GeSi₅C₆ (P4̄m2, #115), lattice parameters set to SnSi₅C₆ values by r2SCAN -> average nearest-neighbour interatomic distance 1.929 Å, average Ge-site bond length (4 nearest neighbors) 1.989 Å
NiAu₂In (P4/mmm, #123), lattice parameters set to PdAu₂In values by r2SCAN -> average nearest-neighbour interatomic distance 2.885 Å, average Ni-site bond length (12 nearest neighbors) 2.912 Å
Cd₆SeTe₅ (P4̄m2, #115), lattice parameters set to Hg₆SeTe₅ values by PBEsol -> average nearest-neighbour interatomic distance 2.783 Å, average Cd-site bond length (4 nearest neighbors) 2.794 Å
CmCo₂ (Fd3̄m, #227), atoms placed on the CmPt2 lattice by PBEsol -> average nearest-neighbour interatomic distance 2.852 Å, average Co-site bond length (6 nearest neighbors) 2.697 Å